DFT results

r2SCAN predicts that migration of the Si vacancy in MoSi2 [I4/mmm] (native-atom diffusion, not impurity diffusion) (remark: not checked against measurements; activation energies built on it missed their lab check) has a migration barrier within the (001) plane of 0.56 eV and an upper bound on the 3D migration barrier of 1.32 eV.

RPBE on rescaled PBEsol geometries predicts that the (4 3 -1) surface of RuAl [Pm-3m] (unreconstructed, vicinal to (110)) (remark: not checked against measurements) has a work function of 4.5 eV.